Compound & Symmetry & Case & Functional & Remark & Lowest optical phonon frequency at Γ (imaginary shown as negative) [cm⁻¹] \\
\hline
MoIr7 & P-6m2 & - & PBEsol & - & 92.96 \\
Cr4CN & I-4m2, tetragonal & - & MACE-MPA-0 (machine-learned potential) & - & 130.1 \\
MoMnGe & P-62m, hexagonal & - & PET-OMat-S (machine-learned potential) & doubtful: it relaxed to a cell whose proportions differ from the given one's by over 8% & 86.99 \\
galena (PbS) & Fm-3m, cubic & +1% isotropic strain within the (110) plane & AM05 & - & 33.28 \\
Cd8SeS3Te4 & C2, monoclinic & - & Stillinger-Weber (force field) & - & 62.19 \\
CuAlSnSe4 & Imma & - & MACE-MPA-0 (machine-learned potential) & - & 52.41 \\
VWB2 & Amm2 & - & PET-OMat-S (machine-learned potential) & - & 218.7 \\
HfMnIr2Co2Ga2 & P-4m2 & - & PET-OMat-S (machine-learned potential) & - & 91.65 \\
LiZrIrSn & F-43m, cubic & - & LDA & - & 158.6 \\
Cs2SrF4 & I4/mmm & - & SevenNet-l3i5 (machine-learned potential) & - & 28.61 \\
Au7Pt & I4/mmm, tetragonal & - & EAM (force field) & - & 53.40 \\
Sn4C3O & Cmmm, orthorhombic & - & SevenNet-0 (machine-learned potential) & doubtful: it relaxed to a cell whose proportions differ from the given one's by over 8% & -308.2 \\